Calculated properties

r2SCAN+rVV10 gives the (110) surface of Y3InS (space group Pnma) a work function Φ of 3.1 eV.
r2SCAN+U predicts that trigonal MgMn2O3 (space group P-3m1) has a net magnetic moment μ of 0.0 μB per atom.
r2SCAN+rVV10 predicts that MnSn2S2Cl2 (space group C2/m) has a volumetric mass density of 4.04 g/cm^3, a formation energy with respect to competing phases of 57 meV/atom and an atomization energy per atom of 3.69 eV/atom.
r²SCAN predicts that Y4Pt9Al27 (space group C2/m) has a net magnetic moment μ of 0.0 μB per atom.
r²SCAN predicts that BiInO3 (space group R3c) has a modulus of elasticity in shear of 32 GPa and a Young's modulus of 84 GPa.
r²SCAN predicts that monoclinic CaMgGaTaO6 (space group Pc) has a ΔE_f of -2.9 eV/atom.
r2SCANh gives Cu23ZnThAs7S32 (space group Cm) a net magnetic moment μ of 0.0 μB per atom.
r²SCAN predicts that the (2 0 1) surface plane of orthorhombic ZrNiGe (space group Pnma) (spin-unpolarized) has a work function Φ of 3.8 eV.